Calculations on the VSiSb(100) surface (P4/nmm, tetragonal) (7.0 Å film) with MVS yield a density of states within about 0.2 eV of the Fermi level of 0.380 states/eV per atom, a spin polarisation near the Fermi level of -47.95 % and a largest spin moment on one atom of 1.670 μB.
Calculations on Zn₇Ir₃ (C2/m, monoclinic) with DFT-PBEsol yield a density of states within about 0.2 eV of the Fermi level of 0.284 states/eV per atom, a shear modulus (Hill average) of 68.26 GPa, a Young's modulus (Hill average) of 181.7 GPa, a Poisson's ratio (Hill average) of 0.331, a longitudinal speed of sound in a polycrystal of 4.604 km/s and a transverse speed of sound in a polycrystal of 2.314 km/s.
With mBEEF, we obtain for the Al₂Ti₂Hf(100) surface (P4/mbm, tetragonal) (14.7 Å film) a density of states within about 0.2 eV of the Fermi level of 1.061 states/eV per atom.
Calculations on NiPt₂Ta (Pmmn, orthorhombic) with SG4 yield a density of states within about 0.2 eV of the Fermi level of 0.515 states/eV per atom.
Calculations on the AlZnY₂(110) surface (Fm-3m, cubic) (10.0 Å film) with r2SCAN+D3(BJ)-ATM+SOC yield a density of states within about 0.2 eV of the Fermi level of 0.846 states/eV per atom.
Calculations on Bi2SbGaTe6 (Pm) with DFT (LDA) yield a density of states within about 0.2 eV of the Fermi level of 0.105 states/eV per atom.
With DFT-r2SCAN, we obtain for SnLiS₂ (R-3m, rhombohedral) a density of states within about 0.2 eV of the Fermi level of 0.354 states/eV per atom and a mean Fermi velocity of 4.916 10⁵ m/s.
Calculations on the (100) surface of Co3Ni8 (C2/m) (3.8 Å film) with HSEsol yield a density of states within about 0.2 eV of the Fermi level of 0.251 states/eV per atom, a spin polarisation near the Fermi level of 0.71 % and a largest spin moment on one atom of 2.257 μB.
Calculations on the CuRh₂W(100) surface (I4/mmm, tetragonal) (5.8 Å film) with DFT-PBEsol yield a density of states within about 0.2 eV of the Fermi level of 1.096 states/eV per atom.
With r2SCAN+D3(BJ), we obtain for a sheet of ZrTe3 (P21/m) (3 layers) a density of states within about 0.2 eV of the Fermi level of 0.265 states/eV per atom.
With DFT-PBEsol, we obtain for the (110) surface of BaYIn2 (P4/mmm) (8.3 Å film) a density of states within about 0.2 eV of the Fermi level of 0.669 states/eV per atom.
With DFT-PBEsol, we obtain for the (100) surface of SrScAs (P4/nmm) (19.1 Å film) a density of states within about 0.2 eV of the Fermi level of 0.860 states/eV per atom.
With DFT-PBEsol, we obtain for the FeSi-type AlPt(001) surface (7.3 Å film) a density of states within about 0.2 eV of the Fermi level of 0.353 states/eV per atom.
Calculations on the Zn₃CuPt(001) surface (C2/c, monoclinic) (8.7 Å film) with HISS (remark: doubtful) yield a density of states within about 0.2 eV of the Fermi level of 0.284 states/eV per atom.
Calculations on the Co₅Ta(100) surface (Cmmm, orthorhombic) (5.3 Å film) with DFT-PBEsol yield a density of states within about 0.2 eV of the Fermi level of 1.489 states/eV per atom, a spin polarisation near the Fermi level of -65.26 % and a largest spin moment on one atom of 1.726 μB.
With DFT-HSE06, we obtain for CuNi₃Ca₂Si₂ (P3m1, trigonal) a density of states within about 0.2 eV of the Fermi level of 0.398 states/eV per atom.